Formula & Space group & Case & Method & Remark & Result & experiment \\
\hline
Ga2AlAs3 & I-4m2 & - & HSE06@PBE & - & computed band gap 1.6 eV & - \\
tetragonal Ba₂Zr₂N₅ & P4/mmm & constrained to the Ba₂Zr₂O₅ lattice & GGA-PBEsol & - & density of states within about 0.2 eV of the Fermi level 0.832 states/eV per atom; shear modulus (Hill average) 43.65 GPa; Young's modulus (Hill average) 118.7 GPa; elastic constant C11 217.9 GPa; elastic constant C12 141.2 GPa; elastic constant C13 110.5 GPa & - \\
Ba4As2S & Fd-3m & - & GGA-PBEsol & - & hole mass (harmonic mean over directions) 1.352 m_e; shear modulus (Hill average) 6.00 GPa; Young's modulus (Hill average) 16.82 GPa; elastic constant C11 32.92 GPa; elastic constant C12 26.52 GPa & - \\
orthorhombic Sc₅BiSe₄ & Immm & +1% biaxial strain parallel to (001) & GGA-PBEsol & - & density of states within about 0.2 eV of the Fermi level 0.549 states/eV per atom; energy relative to the unstrained cell 1.924 meV/atom; mean in-plane stress, positive in tension 1.416 GPa & - \\
orthorhombic calcium peroxide & Pna2₁ & - & r²SCAN & doubtful & hole mass (harmonic mean over directions) 3.651 m_e & - \\
tetragonal Nd₂ScNO₃ & I4mm & - & HSE12s & - & largest spin moment on one atom 2.862 μB & - \\
rhombohedral KAu₃S₂ & R3̄m & - & GGA-PBEsol & - & formation energy -0.2 eV/atom & - \\
tetragonal K₂TeI₂Br₂ & P4₂/mnm & - & r²SCAN & doubtful & hole mass (harmonic mean over directions) 3.129 m_e & - \\
cubic boron nitride & - & [110], [001] shear strain component = +1.2% & HSE06+BSE & - & reflectance at 589 nm 14.77 %; refractive index at 589 nm 2.248; refractive index at 193 nm 2.584; extinction coefficient at 193 nm 0.000 & unstrained BN (zinc blende, F-43m): refractive index 2.1 (300 K, infrared) \\
monoclinic Sc₄Mn₂Fe₂Si₃Ge & Pm & - & r²SCAN & - & density of states within about 0.4 eV of the Fermi level 0.643 states/eV per atom; spin polarisation near the Fermi level -17.09 %; largest spin moment on one atom 3.527 μB & - \\
trigonal GaAlP₂ & P3m1 & - & SevenNet-l3i5 (machine-learned potential) & - & formation energy -0.5 eV/atom & - \\
Ta2B & I4/mcm & +4.5% biaxial strain in the (001) plane & HSE & - & density of states within about 0.2 eV of the Fermi level 0.374 states/eV per atom & - \\